Calculated properties

Q: What does G0W0 with the Bethe-Salpeter equation (from r2SCAN) give for Na2ReO3 in P63/mcm, no. 193?
A: The energy of the lowest direct exciton by G0W0 and the Bethe-Salpeter equation is 2.38 eV.

Q: What does DFT-r2SCAN give for the (1 0 0) surface plane of Sc6Ni5Ru in Cmmm, no. 65 (remark: on (100), S next to Ru and Sc, H to Ni and Sc)?
A: The energy of H2S's fragments side by side in r2SCAN is -2.81 eV.